DFT results

interstitially incorporated Al in amorphous As₂Se₃, q = +3, midgap Fermi level, mean over the most stable site in each supercell by HSE06 on r2SCAN geometries (remark: not checked against measurements; a learned potential made the glass; the guest binds to a flaw of the glass in some cells) -> incorporation energy relative to an isolated Al atom -3.59 eV
amorphous Na2Si2O5, one H2O molecule, at one cell's lowest site, centred 2.34 Å from the nearest atom of the undisturbed glass, closest contact H to O 1.58 Å by rev-vdW-DF2 on r2SCAN+rVV10 geometries (remark: not checked against measurements; a learned potential made the glass; for the intact gas, which may also react with the glass) -> solution energy E_sol (gas-phase reference, negative = bound) -1.12 eV
ZrB₂ (zirconium diboride) (P6/mmm), point defect Oᵢ, minimum-energy position, for H₂O decomposing to dissolved O and free H₂ by PBEsol on rescaled r2SCAN geometries (remark: not checked against measurements) -> E_sol (no ZPE) 4.00 eV, ZPE-corrected solution energy (ZPE from r2SCAN) 3.83 eV
Ni2Si (Pnma), Ga on Ni's site, the lowest of the inequivalent sites, rich limits set by the pure elements or spontaneous vacancies, ignoring other compounds by optB86b-vdW on r2SCAN geometries (remark: not checked against measurements) -> solution energy of Ga under Ni-rich conditions, relative to bulk Ga 1.66 eV, solution energy of Ga under Si-rich conditions, relative to bulk Ga 0.86 eV
Co (cobalt) (P6₃/mmc), one sulfur atom captured by a single vacancy, FM order, 12 Co around S, vacancy creation included, S from H₂S decomposition with H₂ evolution by PBEsol on rescaled RPBE geometries (remark: not checked against measurements) -> E_sol (no ZPE) 0.42 eV, dissolution energy with RPBE zero-point correction 0.29 eV
Ta₄N₃ (I4/mmm), point defect Crᵢ, rock-salt (B1) derivative with ordered vacancies by optB86b-vdW on r2SCAN geometries (remark: not checked against measurements) -> heat of solution of Cr from bulk chromium 5.70 eV
TiAl₃ (titanium trialuminide) (I4/mmm), Ar bound to the Ti vacancy, Ar coordinated by 12 Al, vacancy formation energy included, Ar referenced to Ar gas and removed Ti to elemental Ti by r2SCAN+rVV10 on rescaled r2SCAN geometries (remark: not checked against measurements) -> E_sol (no ZPE) 7.62 eV, ZPE-corrected solution energy (ZPE from r2SCAN) 7.66 eV
interstitially incorporated Ti in amorphous LaAlO₃, q = +4, midgap Fermi level, mean over the most stable site in each supercell by r2SCAN+rVV10 on r2SCAN geometries (remark: not checked against measurements; a learned potential made the glass) -> heat of solution relative to bulk Ti -3.73 eV, incorporation energy relative to an isolated Ti atom -8.61 eV
Ti₂AlN (P6₃/mmc), C bound to the N vacancy, relative to the defect-free crystal, C adjacent to 6 Ti, CH₄ as C source and H₂ as by-product, pure N as reservoir for the removed N by PBEsol on rescaled r2SCAN geometries (remark: not checked against measurements) -> E_sol (no ZPE) 3.25 eV, ZPE-corrected solution energy (ZPE from r2SCAN) 2.72 eV
V₂AlC (vanadium aluminum carbide) (P6₃/mmc), point defect Pt_V by PBEsol on r2SCAN geometries (remark: not checked against measurements) -> solution energy of Pt relative to bulk Pt and bulk V 1.85 eV
RuTi (Pm3̄m), point defect Hf_Ru, Δμi ≤ 0 and vacancy E_f ≥ 0 as the only bounds on the rich limits, no limits from other compounds by optB86b-vdW on r2SCAN geometries (remark: not checked against measurements; may not be converged with the cell's size) -> solution energy of Hf under Ru-rich conditions, relative to bulk Hf 2.59 eV, solution energy of Hf under Ti-rich conditions, relative to bulk Hf 1.06 eV
an extra W atom in amorphous GeS2, charge +3, Fermi level at mid-gap, mean over cells' lowest sites by HSE06 on r2SCAN geometries (remark: not checked against measurements; a learned potential made the glass; charge or spin leaves the guest in some cells; the guest binds to a flaw of the glass in some cells) -> incorporation energy relative to an isolated W atom -4.76 eV
borosilicate glass with an atomic ratio B:Si = 4:15 (modeled as Si₃₀B₈O₇₂), one He atom, lowest-energy site in one cell, centered 2.92 Å from the nearest atom of the pristine glass, shortest contact He–O 2.93 Å by r2SCAN on r2SCAN+rVV10 geometries (remark: not checked against measurements; the glass is a bond-switching model) -> solution energy E_sol (gas-phase reference, negative = bound) 0.00 eV
non-crystalline SnO₂, one Kr atom, lowest-energy site in one cell, centered 2.69 Å from the nearest atom of the pristine glass, shortest contact Kr–O 2.83 Å by PBE0-D3(BJ) on r2SCAN+rVV10 geometries (remark: not checked against measurements; a learned potential made the glass) -> solution energy E_sol (gas-phase reference, negative = bound) 0.27 eV
interstitially incorporated Ge in amorphous Si₂N₂O, q = +1, midgap Fermi level, mean over the most stable site in each supercell by DFT-r2SCAN (remark: not checked against measurements; a learned potential made the glass; the guest binds to a flaw of the glass in some cells) -> heat of solution relative to bulk Ge 2.66 eV, incorporation energy relative to an isolated Ge atom -1.22 eV
NbN (P-6m2), Pt on N's site, rich limits set by the pure elements or spontaneous vacancies, ignoring other compounds by DFT-r2SCAN (remark: not checked against measurements) -> solution energy of Pt under Nb-rich conditions, relative to bulk Pt 6.59 eV, solution energy of Pt under N-rich conditions, relative to bulk Pt 9.24 eV
PtAl₂ (platinum dialuminide) (Fm3̄m), point defect Ta_Pt, Δμi ≤ 0 and vacancy E_f ≥ 0 as the only bounds on the rich limits, no limits from other compounds by RPBE on r2SCAN geometries (remark: not checked against measurements) -> solution energy of Ta under Pt-rich conditions, relative to bulk Ta 4.84 eV, solution energy of Ta under Al-rich conditions, relative to bulk Ta 2.20 eV
Ta₂C (tantalum hemicarbide) (P3̄m1), point defect Fe_Ta, Δμi ≤ 0 and vacancy E_f ≥ 0 as the only bounds on the rich limits, no limits from other compounds by RPBE on r2SCAN geometries (remark: not checked against measurements) -> solution energy of Fe under Ta-rich conditions, relative to bulk Fe 2.21 eV, solution energy of Fe under C-rich conditions, relative to bulk Fe 1.22 eV
TiC (titanium carbide) (Fm3̄m), point defect Ga_C, Δμi ≤ 0 and vacancy E_f ≥ 0 as the only bounds on the rich limits, no limits from other compounds by PBEsol on r2SCAN geometries (remark: not checked against measurements) -> solution energy of Ga under Ti-rich conditions, relative to bulk Ga 2.80 eV, solution energy of Ga under C-rich conditions, relative to bulk Ga 3.47 eV
interstitially incorporated Ag in amorphous La₂Si₂O₇, q = +1, midgap Fermi level, mean over the most stable site in each supercell by DFT-r2SCAN (remark: not checked against measurements; a learned potential made the glass; the glass settled further in some cells) -> heat of solution relative to bulk Ag 1.08 eV, incorporation energy relative to an isolated Ag atom -1.79 eV
Ta₄N₅ (I4/m), B bound to the Ta vacancy, 3 N around B, vacancy creation plus B insertion, α-boron and elemental Ta reservoirs by PBEsol on rescaled r2SCAN geometries (remark: not checked against measurements) -> E_sol (no ZPE) 3.32 eV
interstitially incorporated Bi in amorphous ZrB₂, atom relaxed after insertion at the largest voids, unweighted mean over sites by DFT-r2SCAN (remark: not checked against measurements; a learned potential made the glass) -> heat of solution relative to bulk Bi 3.10 eV
Ru₂Al₃ (I4/mmm), point defect Li_Ru by RPBE on r2SCAN geometries (remark: not checked against measurements) -> solution energy of Li relative to bulk Li and bulk Ru 1.41 eV
non-crystalline ZrSiO₄, one Ar atom, lowest-energy site in one cell, centered 1.95 Å from the nearest atom of the pristine glass, shortest contact Ar–O 2.77 Å by rev-vdW-DF2 on r2SCAN+rVV10 geometries (remark: not checked against measurements; a learned potential made the glass; bonds of the glass change) -> solution energy E_sol (gas-phase reference, negative = bound) 0.41 eV
Ni₂Al₃ (P3̄m1), point defect Ti_Ni, Δμi ≤ 0 and vacancy E_f ≥ 0 as the only bounds on the rich limits, no limits from other compounds by DFT-r2SCAN (remark: not checked against measurements) -> solution energy of Ti under Ni-rich conditions, relative to bulk Ti 3.08 eV, solution energy of Ti under Al-rich conditions, relative to bulk Ti 1.48 eV
ZrC (zirconium carbide) (Fm3̄m), point defect Au_Zr by DFT-r2SCAN (remark: not checked against measurements) -> solution energy of Au relative to bulk Au and bulk Zr 7.14 eV
non-crystalline CaMgSi₂O₆, one He atom, lowest-energy site in one cell, centered 2.59 Å from the nearest atom of the pristine glass, shortest contact He–Ca 2.60 Å by rev-vdW-DF2 on r2SCAN+rVV10 geometries (remark: not checked against measurements; a learned potential made the glass) -> solution energy E_sol (gas-phase reference, negative = bound) 0.07 eV
Mo (molybdenum) (Im3̄m), point defect Sc_Mo by optB86b-vdW on r2SCAN geometries (remark: not checked against measurements) -> heat of solution of Sc from bulk scandium -0.23 eV
Ta₂AlC (P6₃/mmc), point defect Pdᵢ by RPBE on r2SCAN geometries (remark: not checked against measurements) -> heat of solution of Pd from bulk palladium 0.37 eV
interstitially incorporated K in amorphous ZrB₂, atom relaxed after insertion at the largest voids, unweighted mean over sites by DFT-r2SCAN (remark: not checked against measurements; a learned potential made the glass) -> heat of solution relative to bulk K 4.07 eV
interstitially incorporated Ir in amorphous Hf₂Si₂O₅N₂, q = +3, midgap Fermi level, mean over the most stable site in each supercell by DFT-r2SCAN (remark: not checked against measurements; a learned potential made the glass) -> heat of solution relative to bulk Ir 4.94 eV, incorporation energy relative to an isolated Ir atom -2.16 eV
RhAl (Pm-3m), Sb on Al's site by optB86b-vdW on r2SCAN geometries (remark: not checked against measurements) -> solution energy of Sb relative to bulk Sb and bulk Al 3.26 eV